First-principles data

compound	space group	case	method	computed band gap [eV]	experiment
Zn6Se3TeS2	No. 3	-	HSEsol	1.4	-
rock-salt VC	Fm-3m	(001) surface, 14.4 Å film	DFT (LDA)	0.0	bulk VC (NaCl type, Fm-3m): band gap = 0 eV (a metal, no gap)
(010)-oriented HfTi2CN2 surface	No. 44	6.5 Å thick layer	DFT (LDA)	0.0	-
PtZrS2Se2	No. 6	isolated sheet, 1-layer	PBE0@PBE	1.8	-
KF	Fm-3m	(110) surface, 9.4 Å film	HSE06@PBE	6.6	bulk KF (rocksalt, Fm-3m): band gap = 10.7 eV
(100)-oriented CaLi2GeO4 surface	No. 121	10.3 Å thick layer	DFT-PBEsol	3.6	-
(10-11)-oriented hcp Y surface	No. 194	10.9 Å thick layer	DFT-PBEsol	0.0	bulk Y (α, P63/mmc): band gap = 0 eV (a metal, no gap)
HfZr2TiS8	Amm2	sheet, 1 layer	DFT-HSE06	1.8	-
indium sulfide InS	No. 194	-	HSE06@PBE	1.5	InS (orthorhombic, Pnnm): band gap = 1.9 eV
(11-20)-oriented wurtzite BN surface	-	7.6 Å thick layer	HSE03	5.1	bulk BN (h-BN, P63/mmc): band gap = 6.1 eV
(100)-oriented Ni2Ti2GeSi surface	No. 31	7.3 Å thick layer	DFT-PBE	0.0	-
lithium lead oxide Li2PbO3	No. 15	-	DFT-HSE06	2.1	-